Computed values

We ran PBEsol on RuCoNiSi6 in Imm2, orthorhombic (at 9 GPa) and found that its average volume per atom is 12.8 Å3/atom.
We ran PBEsol on AlTa3 in Immm and found that its calculated band-gap energy is 0.00 eV. As measured, AlTa3 (phase not stated) has a band gap of 0 eV (metallic, no gap).